According to DFT (r2SCAN), the Li_{i} defect in orthorhombic InLi3Cs2S4 [Ibam] has a binding energy of one added Li atom of -0.90 eV, a voltage for one added Li atom of -0.90 V, a volume that one added Li atom takes up of 26.2 Å³ and a change of the cell's net moment with one Li atom added of 1 μB.